| Formula | Symmetry | Theory | Result |
|---|---|---|---|
| LiTlMoCl6 (lithium thallium molybdenum chloride) | C2, monoclinic | r2SCAN+U+rVV10 | electric field gradient Vzz at Mo -13.8 ×10²¹ V/m²; Mo-site field-gradient asymmetry parameter 0.23; absolute value of the nuclear quadrupole coupling constant of molybdenum 7.35 MHz; highest Mo NQR frequency 2.18 MHz |
| Rb2SnBrCl5 | I4mm | r2SCAN+rVV10 | electron effective mass m* 0.47 mₑ |